Calculated properties

r²SCAN predicts that F at an interstitial site (F_i) in α-Ga2O3 in R-3c, no. 167 (remark: the guest may have taken a host atom's site) has a Bader charge of the F atom in charge state +2 of -0.80 e. LAK predicts that F_i in a supercell of m-HfO2(010) between TiN(001) electrode slabs (2.3 Å inside the electrode from interface 1, 9.4×10¹³ per cm²) (remark: one site in one model; the defect moves or rebonds away from this site) has a fluorine Bader charge of -0.87 e.